Q: What does LAK ΔSCF on r2SCAN geometries give for an O atom (neighbours Ga at 1.83 Å (which has 4 O), Ga at 1.91 Å (4 O), Zn at 2.00 Å (5 O); 2.59 Å from the defect) at an O vacancy (charge 0; the missing O was bonded to 3 Ga; nearest metals Ga at 1.5 Å, Ga at 1.8 Å, Ga at 2.4 Å, Zn at 3.2 Å and Ga at 3.5 Å) in Ga-Zn-O in the amorphous phase (Ga:Zn at. ratio 5:1) (remark: not checked against measurements; a learned potential made the glass)?
A: The core-level O 1s binding-energy shift (relative to its element's mean in the defect-free film) is 0.27 eV.

Q: What does PBEsol ΔSCF on HSE06 geometries give for an O atom (bonded to 3 Al at 1.74 to 1.95 Å; 2.7 Å from the defect's centre; 3.2 Å into the amorphous Al2O3 from the interface) at an O vacancy with added 2 H (charge 0; 0.8 Å into the amorphous Al2O3 from the interface) in a stack of amorphous Al2O3/amorphous SiO2 heterostructure (remark: atoms' shifts narrowly missed their lab check; one small model of the interface)?
A: The core-level O 1s binding-energy shift (relative to the mean line inside the amorphous Al2O3 without the defect) is 0.16 eV, the initial-state part of the O 1s shift (relative to the mean line inside the amorphous Al2O3 without the defect) is 0.29 eV and the final-state (screening) part of the O 1s shift (relative to the mean line inside the amorphous Al2O3 without the defect) is -0.13 eV.

Task: estimate the r2SCAN ΔSCF on r2SCAN+rVV10 geometries result for a surface O atom (bonded to 2 H and 2 La; donating an H bond to O; 0.1 Å above the adsorbate-free surface's top heavy atom) beside reacted SiMe3Cl (split into C3H9Si (on O) and Cl (on La)) on hydroxyl-covered hexagonal La2O3(0001) bearing 10.0 OH groups per square nanometer (surface coverage 0.83 nm⁻²) (remark: its lab check passed, but had no case like this; one of several forms of this termination; the surface is metastable, as it has a lower form; the substrate's O line converged slowly; other products may be lower; a little less sure, as it converged slowly).
Answer: core-level O 1s binding-energy shift (relative to the substrate's own line) 4.76 eV and final-state (screening) part of the O 1s shift (relative to the substrate's own line) 2.14 eV

Q: What does r2SCAN ΔSCF give for an O atom (neighbours Ga at 1.89 Å (which has 4 O), Ga at 1.90 Å (4 O), Ga at 1.99 Å (4 O), Zn at 2.48 Å (4 O); 2.62 Å from the defect) at an O vacancy (charge +2; the missing O was bonded to 1 Ga and 3 Zn; nearest metals Ga at 2.2 Å, Zn at 2.7 Å, Zn at 2.8 Å, Zn at 2.8 Å and Zn at 3.1 Å) in amorphous Ga-Zn oxide (Ga:Zn = 1:1) (remark: not checked against measurements; a learned potential made the glass; includes a lasting rearrangement of the glass; without the cell's charged background, about 0.2 eV higher per unit of positive charge)?
A: The core-level O 1s binding-energy shift (relative to its element's mean in the defect-free film) is 1.24 eV.